Computed values

[rVV10] BiTeI in P63mc, two-dimensional (2D) nanosheet, 4 layers thick (remark: doubtful): electron affinity = 4.08 eV
[DFT-PBEsol] ordered Hf0.5Zr0.5N in P-6m2: density of states within about 0.2 eV of the Fermi level = 0.259 states/eV per atom
[PBEsol+U] CdNi2O4 in Fd-3m: density of states within about 0.4 eV of the Fermi level = 0.453 states/eV per atom, spin polarisation near the Fermi level = 99.72 %, largest spin moment on one atom = 1.350 μB
[PBE+U+D3(BJ)] Cu2O in Pn-3m, (111) surface, 7.3 Å thick layer: electron affinity = 3.80 eV; vs observed: Cu2O (Pn-3m): electron affinity 3.1 eV (approximate value)
[rVV10] HfPtSe2Te2 in P3m1, Sb(Te) defect (next to 3 Pt), 1 of 8 replaced: substitution energy = 0.28 eV
[DFT (LDA)] BiSbSTe2 in Pm, (010) surface, 14.7 Å thick layer: surface energy = 0.45 J/m2
[PBEsol+D3(BJ)] BiSb in R3m, (11-20) surface, 9.0 Å thick layer: computed band gap = 0.15 eV
[DFT-r2SCAN] TaMoC2 in P-6m2, (11-20) surface, 5.9 Å thick layer: density of states within about 0.2 eV of the Fermi level = 0.663 states/eV per atom
[HSE03] SrPbBa2Ti4O12 in I4/mmm: computed band gap = 2.86 eV
[r2SCAN+D3(BJ)] ordered TlGaSe1.5Te0.5 in R3m: lattice constant a = 3.989 Å, lattice constant c = 49.94 Å
[PBE0] zinc-blende CdTe in F-43m: computed band gap = 2.11 eV; vs observed: band gap 1.5 eV (sphalerite, at Γ)
[DFT-PBE] InGaAl2O6 in Cm: mean electron mass = 0.29 m_e